[PET-OMat-S (machine-learned potential)] tetragonal NbSi2Ti2 (P4/mbm), +3% strain along the [110] axis, no transverse cell relaxation: energy relative to the unstrained structure = 12.53 meV atom⁻¹, uniaxial normal stress (compression negative) = 8.396 GPa